1. RbKCuAuCl₂Br₄ (I4̄m2): DFT-PBEsol energy of mixing from Rb2CuAuCl2Br4 and K2CuAuCl2Br4 in the I4/mmm structure 0.216 meV/atom